Computed values

formula	space group	system	functional	remark	result
LaBiS	P4/nmm	-2.4% biaxial strain in the (001) plane	HSEsol	doubtful: the k-mesh, or the interpolation on it, may be too coarse	density of states N(E) averaged over approximately EF ± 0.2 eV 0.093 states/eV per atom
FeCo5Ga2	I4/mmm	-	DFT-LDA	-	density of states N(E) averaged over approximately EF ± 0.2 eV 0.996 states/eV per atom; spin polarization near EF -58.79 %; largest atomic spin magnetic moment 2.626 Bohr magnetons
Mn₄FePtNi₄	P4mm, #99	-	PBEsol+SOC	-	density of states N(E) averaged over approximately EF ± 0.2 eV 0.882 states/eV per atom; largest atomic spin magnetic moment 3.433 Bohr magnetons; max. abs. orbital moment on a single atom 0.074 Bohr magnetons
TaP	Cmcm	-	DFT (PBEsol)	-	density of states N(E) averaged over approximately EF ± 0.2 eV 0.476 states/eV per atom; avg. Fermi velocity vF 4.683 10⁵ m/s
TiSn₂S₂Te₂Se₂	C2/m, #12	(100) plane strained biaxially by -3%	HSE06+D3(BJ)	-	density of states N(E) averaged over approximately EF ± 0.2 eV 0.160 states/eV per atom
SmPt₂Zn₂	P4/mmm, #123	+1.6% (110) biaxial strain, out-of-plane dimension fixed	DFT (PBEsol)	doubtful	density of states N(E) averaged over approximately EF ± 0.2 eV 2.413 states/eV per atom
RuAgCo₂Al₄	I4/mmm, #139	-	HSE06 hybrid DFT	-	density of states N(E) averaged over approximately EF ± 0.2 eV 0.182 states/eV per atom; Voigt–Reuss–Hill shear modulus 108.7 GPa; Young's modulus (Voigt–Reuss–Hill average) 271.7 GPa; elastic modulus C11 321.8 GPa; elastic modulus C12 109.7 GPa; elastic modulus C13 126.9 GPa
PtNi₂Si₄	R-3m, #166	-	DFT-LDA	-	density of states N(E) averaged over approximately EF ± 0.2 eV 0.268 states/eV per atom